With HSE06 hybrid DFT, we obtain for Mg substituting for W in 2H-WTe2 (space group P63/mmc) (1 in 8) a calculated HOMO-LUMO energy gap ΔEHL of 0.000 eV.

With PBEsol+D3(BJ), we obtain for neutral Sr_Ca in trigonal SrCaSi (space group P31m) (calculated in a cell of 27 atoms) a calculated HOMO-LUMO energy gap ΔEHL of 0.000 eV.

Calculations on As substituting for Ge (next to 4 Si) in SiGe (space group P-4m2) (1 in 32) with DFT (PBEsol) yield a calculated HOMO-LUMO energy gap ΔEHL of 0.000 eV.

Calculations on Bi substituting for Sb (site 3 of 4) in In5Ga2Sb7 (space group I-4m2) (1 in 14) with r2SCAN+SOC yield a calculated HOMO-LUMO energy gap ΔEHL of 0.000 eV.

With r2SCAN meta-GGA, we obtain for neutral V_Ba (13-fold site) in orthorhombic Ba3SnO (space group Imma) (calculated in a cell of 30 atoms) a calculated HOMO-LUMO energy gap ΔEHL of 0.000 eV.

Calculations on a neutral S interstitial in Mo2S3Te (space group P2/m) (24-atom cell) with optB86b-vdW (remark: doubtful: the cell, or its vacuum, may be too small for this result) yield a calculated HOMO-LUMO energy gap ΔEHL of 0.000 eV.

Calculations on Sb substituting for Te in NaInSeTe (space group Cc) (1 in 8) with HSE06 hybrid DFT yield a calculated HOMO-LUMO energy gap ΔEHL of 1.170 eV, a net magnetic moment of the simulation cell (spin only) of 1 μ_B and a largest atomic spin magnetic moment of 0.458 μ_B.

Calculations on neutral Ag_Cr in orthorhombic AgCrTiS4 (space group I2_12_12_1) (calculated in a cell of 28 atoms) with HSE06 hybrid DFT (remark: doubtful: the moment doesn't fit the electron count, so bands are partly filled on this k-mesh) yield a calculated HOMO-LUMO energy gap ΔEHL of 0.000 eV, a net magnetic moment of the simulation cell (spin only) of 8 μ_B and a largest atomic spin magnetic moment of 2.909 μ_B.

Calculations on monoclinic In2AlAsSb2 (space group Pm) with DFT (PBEsol) yield a calculated HOMO-LUMO energy gap ΔEHL of 0.000 eV.

With HSE06 hybrid DFT, we obtain for neutral V_Sb (site 5 of 8) in monoclinic ordered In0.625Al0.375Sb (space group Pm) (calculated in a cell of 32 atoms) a calculated HOMO-LUMO energy gap ΔEHL of 0.000 eV.

With RS-DDH, we obtain for Cl_S (site 1 of 8) in monoclinic BeCdZn2S4 (space group Cm) (substituted fraction x = 1/16) a calculated HOMO-LUMO energy gap ΔEHL of 0.000 eV.

Calculations on rhombohedral AcCd2BiO6 (space group R3) with HSE06 hybrid DFT yield a calculated HOMO-LUMO energy gap ΔEHL of 2.317 eV.

With HSE06 hybrid DFT, we obtain for neutral V_K (site 2 of 2) in rhombohedral K2InBiCl6 (space group R3) (calculated in a cell of 30 atoms) a calculated HOMO-LUMO energy gap ΔEHL of 0.000 eV.

Calculations on Sr2Mn2OSe2F2 (space group I4/mmm) with DFT (PBEsol) yield a calculated HOMO-LUMO energy gap ΔEHL of 0.182 eV and a calculated widest gap in the density of states around EF of 0.614 eV.

Calculations on Ge_Al in monoclinic InGa2AlAs4 (space group Pm) (substituted fraction x = 1/4) with DFT-LDA yield a calculated HOMO-LUMO energy gap ΔEHL of 0.000 eV.

With MS-PBEl, we obtain for Lu substituting for Pt (site 1 of 3) in PtS (space group P42/m) (1 in 16) a calculated HOMO-LUMO energy gap ΔEHL of 0.000 eV.

With CAM-B3LYP, we obtain for neutral V_F (site 2 of 3) in orthorhombic Mn3ZnF8 (space group C222) (calculated in a cell of 36 atoms) (remark: not the ground state) a calculated HOMO-LUMO energy gap ΔEHL of 4.098 eV, a net magnetic moment of the simulation cell (spin only) of 44 μ_B and a largest atomic spin magnetic moment of 4.490 μ_B.

Calculations on neutral V_In (site 3 of 4) in trigonal In2AlPAs2 (space group P3m1) (calculated in a cell of 48 atoms) with r2SCAN+D3(BJ)-ATM (remark: doubtful: a missing or small moment may come from starting with too little spin, or none) yield a calculated HOMO-LUMO energy gap ΔEHL of 0.000 eV.

With DFT-LDA, we obtain for Sb_P (site 2 of 2) in orthorhombic GaBP2 (space group Pmc2_1) (substituted fraction x = 1/16) a calculated HOMO-LUMO energy gap ΔEHL of 0.076 eV.

With DFT-LDA, we obtain for neutral Hg_Zn in orthorhombic Hg3ZnS2Se2 (space group Cmm2) (calculated in a cell of 32 atoms) a calculated HOMO-LUMO energy gap ΔEHL of 0.000 eV.

Calculations on monoclinic Hf5S5Se3Te2 (space group Cm) with DFT-LDA yield a calculated HOMO-LUMO energy gap ΔEHL of 0.000 eV.

With HSE06 hybrid DFT, we obtain for monoclinic Hg3ZnSe2Te2 (space group Pm) a calculated HOMO-LUMO energy gap ΔEHL of 0.016 eV.

Calculations on neutral V_N (site 8 of 8) in monoclinic ZnN6 (space group C2) (calculated in a cell of 42 atoms) with r2SCAN+D3(BJ)-ATM yield a calculated HOMO-LUMO energy gap ΔEHL of 1.331 eV.

With optB88-vdW, we obtain for S_I in tetragonal Cu2HgI4 (space group P-42m) (substituted fraction x = 1/16) a calculated HOMO-LUMO energy gap ΔEHL of 0.000 eV.

Calculations on Pb_Na (site 1 of 2) in monoclinic Na2Li2NpO5 (space group Cm) (substituted fraction x = 1/8) with HSE06 hybrid DFT yield a calculated HOMO-LUMO energy gap ΔEHL of 1.314 eV, a net magnetic moment of the simulation cell (spin only) of 5 μ_B and a largest atomic spin magnetic moment of 1.693 μ_B.

With r2SCAN+D3(BJ), we obtain for orthorhombic CaScAsO (space group Pmma) a calculated HOMO-LUMO energy gap ΔEHL of 0.069 eV.

With DD-PBE0, we obtain for Ag_In (site 1 of 2) in epsilon-InSe (substituted fraction x = 1/16) a calculated HOMO-LUMO energy gap ΔEHL of 0.457 eV.

Calculations on Ir_Ti in LiNbO3-type ZnTiO3 (substituted fraction x = 1/8) with HSE06 hybrid DFT yield a calculated HOMO-LUMO energy gap ΔEHL of 1.623 eV and a net magnetic moment of the simulation cell (spin only) of 1 μ_B.

With r2SCAN+rVV10, we obtain for Pb_In (site 1 of 6) in trigonal ordered In0.75Al0.25N (space group P3m1) (substituted fraction x = 1/18) a calculated HOMO-LUMO energy gap ΔEHL of 0.000 eV.

Calculations on W_V in orthorhombic Rb2AgVSe4 (space group Fddd) (substituted fraction x = 1/4) with HSE06 hybrid DFT yield a calculated HOMO-LUMO energy gap ΔEHL of 1.429 eV, a net magnetic moment of the simulation cell (spin only) of 1 μ_B and a largest atomic spin magnetic moment of 1.089 μ_B.

Calculations on In_Ge (site 1 of 3) in monoclinic ordered Sn0.1875Ge0.1875Si0.625 (space group Cm) (substituted fraction x = 1/6) with HSE06 hybrid DFT yield a calculated HOMO-LUMO energy gap ΔEHL of 0.000 eV.

With OFR2, we obtain for tetragonal In4BiTe2 (space group I4_1/amd) a calculated HOMO-LUMO energy gap ΔEHL of 0.000 eV.